Simulation summary

Within r2SCAN+rVV10, an isolated slab with 2 metal-atom layers built from bulk ferroelectric Pca21 HfO2 in the (001) orientation (polar along c, 1 F⁻_ads (positive face) and 1 F_O (negative face) per 26 Å² surface cell, polarity labels refer to the as-cut slab) (remark: not checked against measurements) is found to have a polymorph energy of the bulk from which the slab was cut, measured from the monoclinic (P21/c) bulk of 44.8 meV per cation.